First-principles data

Crystal	System	Theory	Remark	Segregation energy at the most stable site, relative to a substitutional site in bulk Al (negative = favorable segregation) [eV]
Ga impurity at the Σ5 (310)[001] symmetric tilt grain boundary in face-centered cubic Al	solute concentration at the boundary of 1 atom/1.01 nm²	r2SCAN	this method missed its lab check	-0.26